Q: What does hybrid DFT (HSE06) give for a (11-20) film of MgLa2HfO6 (about 11 Å thick)?
A: The theoretical band gap is 5.18 eV.

Q: What does rev-vdW-DF2 give for the Bi$_\text{Sn}$ defect in rhombohedral SnSbAs$_{2}$ in #160 (sublattice concentration 1/7)?
A: The density of states within about 0.4 eV of the Fermi level is 0.401 states/eV per atom.